With r2SCAN meta-GGA, we obtain for neutral Va_As in tetragonal As4 Be1 Ge2 Zn1 [I-4] (As-rich growth conditions) a defect formation energy of 2.4 eV.
Calculations on a (11-20) slab of high quartz (SiO₂) (a half layer of Si termination above 2 O) with r2SCAN meta-GGA yield a surface energy of 1.0 J/m2. Experiment gives SiO2 (quartz, P3121) a surface energy of 0.76 J/m² (single crystal, (11-20) face, 298 K, double cantilever cleavage).
With HSE06 hybrid DFT, we obtain for Pᵢ in triclinic Al1 K3 P2 [P-1] (remark: further charges may be stable) a transition level above valence band (0/-1) of 0.53 eV and a transition level below conduction band (0/-1) of 0.88 eV.
Calculations on F on S's site in kermesite (Sb2OS2) [P-1] (site 2i at 0.49 0.21 0.81, in the growth that favours it most) with r2SCAN+rVV10 with HSE06 band edges yield a formation energy with Fermi level at valence band top (charge +1) of -0.94 eV and a formation energy with Fermi level at valence band top (charge -1) of 2.52 eV.
With HSE06 hybrid DFT, we obtain for La_Ba in orthorhombic Ba1 Ca1 O2 [Pnma] (remark: further charges may be stable) a transition level above valence band (+1/0) of 4.24 eV and a transition level below conduction band (+1/0) of 0.03 eV.
Calculations on a (3 1 1) slab of cubic Au1 In1 Zr1 [F-43m] (In termination above Zr, from the bulk band edges) with r2SCAN meta-GGA yield an ionization energy of 4.4 eV.
Calculations on a (1 1 1) slab of orthorhombic Mo1 O3 [Cmcm] (a half layer of O termination above O and O) with r2SCAN meta-GGA yield a surface energy of 0.4 J/m2.
Calculations on neutral Va_Ho in tetragonal Cu1 Ho1 Sb2 [P4/nmm] (Ho-rich growth conditions) with r2SCAN meta-GGA yield a unrelaxed formation energy of 3.83 eV and a change of net moment without 4f moments of 0.0 μB.